DFT results

HSE06 on r²SCAN geometries gives an O atom (bonded to 2 In and 2 Zn; 2.89 Å from the defect) at interstitial H (charge -1; as H on metal; nearest metals Zn at 1.8 Å, In at 1.9 Å, Zn at 2.7 Å, Ga at 2.7 Å and In at 2.8 Å) in a-InGaZnO4 at a low density of 5.24 g/cm³ (remark: such values missed their lab check; a learned potential made the glass; usually not the lowest form at this charge; includes a lasting rearrangement of the glass) an oxygen-17 quadrupolar coupling C_Q of 2.39 MHz.